DFT results

rhombohedral RhCoPt₂(112̄0) surface (R3̄m, no. 166), 8.1 Å thin film | LDA (remark: doubtful: it includes the strain energy of another functional's geometry) | γ_surf: 2.89 J/m^2
cubic ScPtAgIn(110) surface (F4̄3m, no. 216), 4.7 Å thin film | r²SCAN | γ_surf: 1.12 J/m^2
tetragonal FeRhCo₂(100) surface (I4̄m2, no. 119), 3.6 Å thin film | PET-OMat-S (machine-learned potential) | γ_surf: 2.29 J/m^2
CaAl2Se4 (I422), (100) surface, 11.2 Å film | WC (remark: doubtful: it includes the strain energy of another functional's geometry) | γ_surf: 0.21 J/m^2
ScSeS (P-1), (100) surface, 11.2 Å film | HSE | γ_surf: 0.66 J/m^2
monoclinic Cs₂SrSn₂Se₄(010) surface (C2/m, no. 12), 4.2 Å thin film | HISS (remark: doubtful: it includes the strain energy of another functional's geometry) | γ_surf: 0.22 J/m^2
rock-salt ZrN (Fm-3m), (001) surface, 9.1 Å film | optB86b-vdW (remark: doubtful: it includes the strain energy of another functional's geometry) | γ_surf: 1.85 J/m^2
trigonal Hf₂Ni₄ZnAl(101̄0) surface (P3̄m1, no. 164), 7.0 Å thin film | PET-OMat-S (machine-learned potential) | γ_surf: 2.32 J/m^2
Ca2AlF8 (C2/m), (100) surface, 8.8 Å film | WC (remark: doubtful: it includes the strain energy of another functional's geometry) | γ_surf: 0.54 J/m^2
YAg2Al (Fm-3m), (110) surface, 11.9 Å film | MS0 (remark: doubtful: it includes the strain energy of another functional's geometry) | γ_surf: 1.15 J/m^2
cubic PdAgZn₂(110) surface (Fm3̄m, no. 225), 10.8 Å thin film | TM (remark: doubtful: it includes the strain energy of another functional's geometry) | γ_surf: 1.45 J/m^2
monoclinic Cd₄S₃Te(010) surface (Cm, no. 8), 8.5 Å thin film | vdW-DF3-opt1 (remark: doubtful: it includes the strain energy of another functional's geometry) | γ_surf: 0.37 J/m^2
rhombohedral AgAlSe₂(112̄0) surface (R3̄m, no. 166), 5.6 Å thin film | HSE | γ_surf: 0.39 J/m^2
rhombohedral InGa₄P₂Sb₃(112̄0) surface (R3m, no. 160), 8.4 Å thin film | r²SCAN+D3(BJ)-ATM+SOC (remark: doubtful: it includes the strain energy of another functional's geometry) | γ_surf: 0.65 J/m^2
rhombohedral Ta₂NbWC₄(112̄0) surface (R3m, no. 160), 7.8 Å thin film | r²SCAN+SOC (remark: doubtful: it includes the strain energy of another functional's geometry) | γ_surf: 3.09 J/m^2
orthorhombic Ag₂Cu₃Al₈(110) surface (Cmmm, no. 65), 13.7 Å thin film | HSEsol (remark: doubtful: it includes the strain energy of another functional's geometry) | γ_surf: 1.19 J/m^2